Computed values

Ru6Mo, slab cut parallel to the (001) plane, thickness ≈ 12 Å, indexed as {210} in the underlying cubic cell, Ni substituted for the outermost Ru by HSE => DOS near EF (about ±0.2 eV) 0.709 states/eV per atom
PdCo2Fe3 in P4/mmm, No. 123, (110) slab, thickness t = 7.7 Å by r2SCAN+rVV10 => specific surface energy 2.61 J m-2